r2SCAN+rVV10 run on OH-terminated amorphous SiO2 (4.1 OH nm⁻²), band of the antisymmetric C-H stretch of CH3 bonded to N (mixed with the antisymmetric C-H stretch of CH3 bonded to C; the higher in wavenumber of 2 such; 2 modes per cell) at the reacting site before the step (O)2Hf(NEtMe)2* + H2O → (O)2Hf(NEtMe)(OH)* + HNEtMe (earlier: Hf(NEtMe)4 binds at O-H and loses NEtMe as HNEtMe, then the grafted group loses NEtMe as HNEtMe to another O-H), cell area 1.5 nm² (remark: one small patch, and a learned potential made the glass) finished: mean length of the stretching bonds = 1.093 Å, Cartesian force constant between the bond's two atoms (along the bond) = 29.8 eV/Å², share of the named motion in the band = 77 %